DFT results

Compound & Space group & Functional & Mean atomic volume [Å3/atom] \\
\hline
Ba2 Ga1 Mg16 & C2/m, No. 12 & r2SCAN meta-GGA & 25.9 \\
Cd2 In1 Pt1 & P6$_3$/mmc, No. 194 & r2SCAN+rVV10 & 20.0 \\
Dy1 K1 Te2 & R-3m, No. 166 & HSE06+D3 & 33.1 \\
Ga1 V8 & I4/mmm, No. 139 & r2SCAN meta-GGA & 13.6 \\
Al2 Te5 & I4/m, No. 87 & r2SCAN+rVV10 & 31.8 \\
Ca3 O4 Sr1 & R-3m, No. 166 & r2SCAN+rVV10 & 14.4 \\
Au1 In1 Mg1 & F-43m, No. 216 & r2SCAN meta-GGA & 22.4 \\
monoclinic aluminum niobate & C2/m, No. 12 & r2SCAN meta-GGA & 11.8 \\
Co4 Nb2 P3 & P-62m, No. 189 & r2SCAN meta-GGA & 12.1 \\
In1 Sb3 Se6 & P2$_1$/m, No. 11 & HSE06+D3 & 25.6 \\
PtSi3P2 & P1 & r2SCAN+rVV10 & 17.0 \\
Au6 Cu1 Zn2 & P4$_2$/mnm, No. 136 & r2SCAN meta-GGA & 16.0 \\